First-principles data

* SrRuPb$_{2}$O$_{6}$(001) slab (P2$_{1}$/c), film thickness 4.1 Å: vdW-DF-cx maximum local spin moment 0.002 Bohr magnetons
* Zr$_{2}$Zn$_{3}$ (Cmcm): MACE-MPA-0 (machine-learned potential) G$_{VRH}$ 48.51 GPa, E$_{VRH}$ 121.6 GPa, VRH Poisson's ratio 0.253, longitudinal sound velocity v$_{l}$ (polycrystalline) 4.573 km/s, polycrystalline shear wave velocity 2.629 km/s, elastic-constant Debye temperature T$_{D}$ 332.2 K
* ordered K$_{0.5}$Na$_{0.5}$Sr$_{0.5}$Ca$_{0.5}$Br$_{3}$ (R3): DFT (PBEsol) compression modulus 21 GPa
* InSnBi (F-43m), (110) surface, 12.9 Å film: r2SCAN meta-GGA surface energy 0.27 J m⁻²
* K2NiF4-type Ba$_{2}$SnO$_{4}$, Ir at the Sn position, 1 in every 5 substituted: r2SCAN meta-GGA total spin magnetic moment of the cell 1 Bohr magnetons, maximum local spin moment 0.513 Bohr magnetons
* La$_{4}$Ag$_{2}$O(100) slab (I4/mmm), film thickness 12.4 Å: HSEsol vacuum work function 2.56 eV
* scheelite-type CaMoO4 (I41/a), H substituting for O, 1 in 16: PBEsol+DMFT largest persistent d-electron local moment in the paramagnet 0.886 Bohr magnetons, largest instantaneous d-shell moment m$_{inst}$ 1.696 Bohr magnetons
* AgCuZn$_{2}$(100) slab (I$\bar{4}$m2), film thickness 9.3 Å: DFT (PBEsol) vacuum work function 4.39 eV
* YScPd$_{4}$Sn$_{2}$(11$\bar{2}$0) slab (R$\bar{3}$m), film thickness 4.6 Å: r2SCAN meta-GGA (remark: doubtful) DOS within ~0.2 eV of E$_{F}$ 0.441 states/eV per atom
* Rb$_{2}$GeClI$_{3}$ (Immm): DFT (PBEsol) direction-averaged hole mass m$_{h}$ (harmonic mean) 0.121 mₑ, G$_{VRH}$ 6.60 GPa, E$_{VRH}$ 17.50 GPa, highest zone-center phonon frequency of the computed cell 115.9 cm-1, VRH Poisson's ratio 0.326, longitudinal sound velocity v$_{l}$ (polycrystalline) 2.531 km/s
* Ta2WB2, (100) film, about 12 Å thick (on the ordered crystal's own axes), with Nb for the outermost Ta: DFT (PBEsol) average nearest-neighbor distance 2.173 angstrom, geometric thickness (center to center of the outermost atoms) 10.97 angstrom, minimum distance d$_{min}$ from a substitution site to any atom in the rest of the slab 2.314 angstrom
* ZrTi$_{5}$C$_{6}$ (P$\bar{3}$m1), neutral C-site vacancy (site 2 of 3), calculated in a cell of 48 atoms: r2SCAN meta-GGA DOS within ~0.4 eV of E$_{F}$ 0.181 states/eV per atom